First-principles data

H2PO4⁻-assisted hydrolysis of the Si–O bond in Si(OH)F2-OSiH3 (SiO2 cluster model) in aqueous solution, associative attack at 1 molar etchant, with 3 more water molecules included explicitly | r2SCAN-D4/SMD//B3LYP-D4 (remark: this method missed its lab check) | effective activation Gibbs energy at 25 °C (maximum rise above the lowest preceding minimum, reactants included) 34.3 kJ mol⁻¹ | log10 of the per-bond transition state theory rate in s⁻¹ at 25 °C in 1 M etchant 6.8
electron-induced heterolytic cleavage AlClBr2 → AlClBr⁺ + Br⁻ in the gas phase | r2SCAN-D4//ωB97X-D3(BJ) (remark: not checked against measurements) | 0 K thermochemical limit for the reaction 8.64 eV
reactant complex of the gas-phase reaction Ru(chd)(CO)2 + SiH(OSiH3)3 → RuH(Si(OSiH3)3)(chd)(CO)2, singlet; second reactant: a molecular model of a hydride; surface modeled: silica; chd: 1,3-cyclohexadiene | ωB97X-D3(BJ) | hydrogen–silicon distance for the bond that the reaction cleaves 1.46 Å | Mayer bond order of the reaction's scissile H–Si bond 1.00 | Ru–H distance (bond formed in the reaction) 3.44 Å | Ru-H Mayer bond order (bond formed by the reaction) 0.00 | Ru–Si distance (bond formed in the reaction) 3.29 Å | Ru-Si Mayer bond order (bond formed by the reaction) 0.04
Ag_5/θ-TaN(0001) with 1 ML NH occupying the next N sites, unreacted adsorbed state | PBEsol (remark: the same calculation in r2SCAN+rVV10 missed its lab check; a larger cell may hold a lower, longer shape; an idealized termination) | energy of the heaped or upright form less the flat-lying form -0.39 eV
4H-SiC (P6_3mc), B_C–B_C complex, 4H polytype, charge -1, spin 1/2, on the quasi-cubic site of C and the quasi-cubic site of C, about Cs symmetry | PBEsol on HSE06 geometries | combined contribution of all boron atoms to the net spin magnetisation 0.40 electrons | combined contribution of all carbon atoms to the net spin magnetisation 0.33 electrons | combined contribution of all silicon atoms to the net spin magnetisation 0.27 electrons
diffusion of the Ge interstitial or interstitialcy along the Σ5 (310)[001] symmetric tilt grain boundary in diamond-cubic Si, Q = 0 | r²SCAN (remark: not checked against measurements) | migration barrier along [001] 0.84 eV | migration barrier along [1-30] 0.64 eV | minimum migration barrier over directions, relative to the bulk value 0.19 eV | migration barrier in the easiest direction minus the bulk's, plus the segregation energy -1.24 eV
baddeleyite-type HfO2, V_Hf–Si_Hf complex, charge -3, spin 1/2, about C1 symmetry, nucleus: O with 4 Hf at 2.13 to 2.24 Å, 2.75 Å from the atom with the most spin | HSE06 | ¹⁷O A_iso -3.73 MHz | ¹⁷O axial hyperfine parameter b with A∥ = a + 2b -3.07 MHz | ¹⁷O NQCC -0.59 MHz | electric field gradient asymmetry parameter 0.26 | spin density integrated over the atom's Voronoi cell 0.015 electrons | integrated s spin density inside the atomic PAW sphere 0.001 electrons
zinc-blende InP, Ga_In, defect conc. 1E20/cm³, charge 0 | PBEsol (partly with r2SCAN force constants) + T-matrix and Boltzmann transport (remark: the same calculation in r2SCAN missed its lab check) | drop in κ_lat at room temperature 36 % | extra thermal resistivity at room temperature 11 m K/kW
SiHCH3 adsorbed on Ni-terminated δ-Ni2Si(100) (axes b < a < c) | RPBE//rev-vdW-DF2 (remark: the same calculation in rev-vdW-DF2 missed its lab check) | reaction energy to form it from the gases CH4, SiH4 and H2 -0.42 eV
CH3CHOH(a) → CH2CHOH(a) + H(a) on the Ru(0001) facet | harmonic transition-state theory on RPBE//rev-vdW-DF2 | lg(k_fwd/s⁻¹) at 200 °C 7.9 | lg(k_fwd/s⁻¹) at 300 °C 8.8 | lg(k_fwd/s⁻¹) at 400 °C 9.5 | log10 of the site-normalized backward rate constant in s⁻¹ at unit coverages, 300 °C 6.4
reaction Ir(C2H4)2Cp(g) + AlI3(g) + 1/2 H2(g) → IrAl(s) + CpH(g) + 2 C2H4(g) + 3/2 I2(g) | RPBE//rev-vdW-DF2 (remark: this method missed its lab check, putting depositions too far uphill) | electronic energy change of the reaction, ΔE 0.61 eV | Gibbs free energy of reaction at 200 °C and 1 bar partial pressure of each gas -0.83 eV | Gibbs free energy of reaction at 300 °C and 1 bar partial pressure of each gas -1.11 eV | Gibbs free energy of reaction at 400 °C and 1 bar partial pressure of each gas -1.40 eV
P42/nmc-phase HfO2 whose cation sites are 6.25% Y and whose O sites are 1.56% vacant, the vacancies compensating the dopant, film constrained in plane to the (111) net of the polar phase, biaxially strained by +2%, own lowest-energy orientation, alloy modeled by one Hf30Y2O63 SQS | r2SCAN+rVV10 (remark: this method missed its lab check; the tetragonal cell is distorted, and is tetragonal only on average) | mean strain-clamped static permittivity, electronic plus ionic 27.3 | zero-frequency out-of-plane permittivity, strain-clamped, with the fourfold axis roughly 55° from the film normal 23.9 | minimum principal static dielectric constant (clamped, constant strain) 19.2 | intermediate principal low-frequency dielectric constant at constant strain, ionic plus electronic 28.0 | largest principal low-frequency dielectric constant, clamped (fixed strain) 34.6
gas-phase ion-pair formation e⁻ + LuMe2 → LuMe⁺ + CH3⁻ + e⁻ | CCSD(T)//ωB97X-D3(BJ) (remark: not checked against measurements) | 0 K thermochemical limit for the reaction 8.47 eV
AlMe2Cl adsorbed on bare InAs(110), coverage 0.64 per nm², intact | ωB97M-V//r2SCAN+rVV10 (remark: the same calculation in r2SCAN+rVV10 missed its lab check) | adsorption energy relative to ½ [AlMe2Cl]2 -0.97 eV
wz-Al0.75Sc0.25N with Si and compensating vacancies on 6.25% and 2.08% of the cation lattice sites, respectively, 0 GPa, one Al32Sc12Si3N48 quasirandom supercell, spatially uniform +P to −P switching through P6_3/mmc | r2SCAN+rVV10 | average displacement of the anions with respect to the cations 1.080 Å | path-averaged effective charge of an anion -3.01 e
adlayer of MoCp on Mo/N-terminated β-Mo2N(001), supercell area of 1.08 nm² | optB88-vdW//rev-vdW-DF2 (remark: not checked against measurements; lies above a mixture of thinner and denser layers in rev-vdW-DF2) | mean reaction energy per adsorbate for forming the adlayer from Mo(s), CH4(g) and H2(g), at 1.9 nm⁻² 4.76 eV
alpha-quartz SiO2, P_Si–As_Si complex, charge +1, spin 1/2, about C1 symmetry, nucleus: O with 1 P at 1.52 Å and 1 As at 2.01 Å, 2.01 Å from the atom with the most spin | HSE06 (remark: this charge is never the stable one) | p-orbital spin population in the atom's PAW sphere 0.183 electrons
hydrogenated a-Si containing 10 atomic percent hydrogen (represented by H12Si108), reaction Si-H + H2O → Si-OH + H2 of one molecule with one Si-H bond, averaged over 3 representative bonds | PBE0-D3(BJ) on r2SCAN+rVV10 geometries (remark: barely checked against measurements; a learned potential made the glass; probably about 0.2 eV too low, to judge by coupled cluster on molecules) | activation energy E_a from the lowest-energy pre-reaction state at the bond 1.25 eV
HCl adsorbed on Ir(111) with a precoverage of 5.8 CO nm⁻², supercell area of 1.03 nm² | rev-vdW-DF2 (remark: this method missed its lab check on clean surfaces) | adsorption energy, with more negative values meaning stronger binding -0.26 eV
Ge(100)-(2×1) with one SH and one H on each dimer (SH all on the same side of the row) and adsorbed AlCl3, intact molecule, surface coverage 0.78 nm^-2 | rev-vdW-DF2//r2SCAN+rVV10 (remark: not checked against measurements) | ΔE_ads relative to ½ Al2Cl6(g) -0.62 eV
otherwise H-covered diamond(001)-2×1, reaction H(g) + CH3* → CH2* + H2(g) (abstraction by a radical) at a surface C atom, next to an H-covered C atom, in-plane cell area 1.01 nm² | r2SCAN+rVV10 (remark: this method missed its lab check on barriers) | E_a (relative to the adsorbed state) 0.20 eV | energy of the transition state above the separated reactants 0.11 eV | energy barrier of the reverse surface reaction, from adsorbed products 0.51 eV | overall activation energy, largest rise from any state to a later one, with desorption included 0.20 eV
MoCl4 adsorbed on Mo(110) with a precoverage of 7.1 CH3 nm⁻², supercell area of 1.12 nm² | rev-vdW-DF2 | Bader charge on the adsorbate (net) -1.26 e | change in work function due to adsorption 1.26 eV | highest-frequency harmonic mode of the adsorbate 319 cm-1
Si–O scission in SiO2 by NH2OH(aq) (attacking atom: O, cluster model: Si(OH)3-OSiH3), associative attack at 1 molar etchant, with 3 more water molecules included explicitly | ωB97M-V/SMD//B3LYP-D4 (remark: this method missed its lab check) | electronic energy of the reactant complex relative to the isolated reactants -51.5 kJ mol⁻¹ | electronic energy of transition state 1 (silicon–oxygen bond formation) referenced to the infinitely separated reactants -19.9 kJ mol⁻¹ | electronic energy ΔE of the first intermediate (an adduct) with the separated reactants as zero -41.8 kJ mol⁻¹ | second-step (H transfer) transition-state electronic energy relative to the reactants at infinite separation 19.1 kJ mol⁻¹ | E_el(INT2, adduct) − E_el(separated reactants) 16.1 kJ mol⁻¹ | electronic energy of the third transition state (Si–O bond breaking) with respect to the separated reactants 14.7 kJ mol⁻¹
amorphous Ga2O3, Ga atom (neighbours O at 1.85, 1.89 and 1.93 Å; H at 1.69 and 1.81 Å; nearest metal Ga at 3.15 Å; 1.57 Å from the defect) at an O vacancy holding two H (charge 0; as two H on metals; the missing O was bonded to 3 Ga; nearest metals Ga at 1.6 Å, Ga at 1.8 Å, Ga at 2.7 Å, Ga at 2.8 Å and Ga at 3.4 Å) | HSE06 ΔSCF on r2SCAN geometries (remark: not checked against measurements; a learned potential made the glass) | Ga 2p binding energy relative to the average for gallium in the defect-free film 0.07 eV